With HSE06, we obtain for Ba2O2Pt in I4/m a calculated bandgap of 0.6 eV.